Q: What does ωB97M(2) with measured sublimation enthalpies give for deposition of solid Mo from gaseous MoCl4 and SiH4 by MoCl4 + 2 SiH4 → Mo + 2 SiCl2 + 4 H2, with all other species gaseous (remark: the same calculation in ωB97M-V missed its lab check)?
A: The ΔH(298 K) of reaction is -0.42 eV.